Simulation summary

At the PET-MAD-S 1.6+D3(BJ) (machine-learned potential) level, As₂SO₂ (space group C2) shows a volume of 19.3 Å³ per atom.
At the GFN1-xTB (tight binding) level, B₃N₂As (space group R32) (remark: doubtful: it relaxed to a cell whose proportions differ from the given one's by over 8%) shows a shear modulus (Hill average) of 40.49 GPa, a Young's modulus (Hill average) of 102.9 GPa, an elastic constant C11 of 349.6 GPa, an elastic constant C12 of 70.41 GPa and an elastic constant C13 of 16.88 GPa.
At the LDA (VWN) level, VS₂ (space group Fmm2) shows a density of states within about 0.2 eV of the Fermi level of 1.032 states/eV per atom, a mean Fermi velocity of 1.946 10⁵ m/s and a largest spin moment on one atom of 0.000 μB.
At the PBEsol level, YPt₂Sn (space group P6₃/mmc) (uniaxially strained by +3% along [11̄00]) shows a volume of 19.9 Å³ per atom.
According to PET-MAD-S 1.6 (machine-learned potential), WNb2Ge2Si4 (space group C2/m) has an energy of formation of -0.29 eV per atom.
At the r2SCAN level, PtV₂Ge₄ (space group R3̄m) (fixed PtNi₂Ge₄ cell) shows a density of states within about 0.2 eV of the Fermi level of 0.542 states/eV per atom, a spin polarisation near the Fermi level of 79.54 % and a largest spin moment on one atom of 1.895 μB.
According to MS-B86bl, tetrataenite (NiFe) (remark: doubtful: it includes the strain energy of another functional's geometry) has an energy relative to the P42/mmc structure of -19.65 meV/atom.
At the PBEsol+DMFT level, Ti₆Al₂O (space group P3̄m1) shows a largest lasting moment of a d shell in the paramagnet of 0.224 μB, a largest instantaneous moment of a d shell of 1.649 μB and a mass enhancement of the quasiparticles of 1.286.